[r2SCAN meta-GGA] In2YBa in #123, Sr atom occupying a Ba lattice site, 1 in 8: cell parameter a = 3.977 Å, lattice constant c = 8.035 Å, average nearest-neighbor distance at the 14-coordinate dopant site = 3.795 Å, relative change in volume per atom = -0.789 %
[r2SCAN meta-GGA] HgAsP in #160: lowest zone-centre optic mode frequency (negative when imaginary) = 18.55 cm^-1
[vdW-DF3-opt2] In4Pd2Rh in #139, neutral Rh vacancy, 28-atom cell, from the pure elements (remark: doubtful: it includes the strain energy of another functional's geometry): ΔE_f = 0.74 eV
[vdW-DF3-opt1] Pt3Se4 in #166, P atom occupying a Se lattice site (site 2 of 2), 1 in 16: average DOS within approximately ±0.4 eV of the Fermi level = 0.327 states/eV per atom
[r2SCAN meta-GGA] Ba4SbTe2Br in #139, neutral Sb on the Te site, 40-atom cell, from the pure elements: ΔE_f = 2.37 eV
[DFT (PBEsol)] HfPtNiIn in F-43m, (110) surface, 9.0 Å film: average DOS within approximately ±0.2 eV of the Fermi level = 0.661 states/eV per atom
[r2SCAN meta-GGA] AlGa4InP6 in #25, Sn atom occupying a Ga lattice site (site 2 of 4), 1 in 8: cell parameter a = 3.940 Å, unit-cell parameter b = 3.933 Å, lattice constant c = 16.75 Å, average nearest-neighbor distance at the 4-coordinate dopant site = 2.540 Å, relative change in volume per atom = 2.228 %
[r²SCAN+SOC] CuSiAsS in #160, (11-20) facet, 9.4 Å film: ionisation energy = 5.24 eV
[r2SCAN meta-GGA] La2MgSiO6 in #87: atomic volume = 11.0 Å3/atom
[r2SCAN meta-GGA] Pd5Al3 in Pbam, Pt substituting for Pd (next to 5 Al and 7 Pd), 1 in 20: average DOS within approximately ±0.4 eV of the Fermi level = 0.316 states/eV per atom
[DFT-LDA] ZnAuCsSe2 in #12, neutral Zn vacancy, 30-atom cell (remark: doubtful: the moment doesn't fit the electron count, so bands are partly filled on this k-mesh): net spin magnetisation per cell = 1.484 μB, maximum local spin moment = 0.274 μB
[WC] rutile IrO2, Na atom occupying an Ir lattice site, 1 in 8: average DOS within approximately ±0.4 eV of the Fermi level = 0.521 states/eV per atom